B3LYP-D4/C-PCM with 12 explicit outer waters gives Rh(C6H5N3)(H2O)5³⁺ (aq) (octahedral, singlet, ligand bound by 1 ring N, protonated at ring N; ligand, in any protonation state: benzotriazole) a mean coordination bond length ⟨Rh–N(ring)⟩ of 2.005 Å, a d_avg(Rh–OH₂) of 2.057 Å, a no. of H-bonds donated to outer H₂O of 11 and a number of solute–outer water hydrogen bonds with the solute as acceptor of 3.